Simulation summary

Ti3SiC2 (space group P6_3/mmc, no. 194), iron substituting for titanium, energetically preferred site among the inequivalent ones by PBEsol on r2SCAN geometries -> magnetic moment of Fe 1.36 μB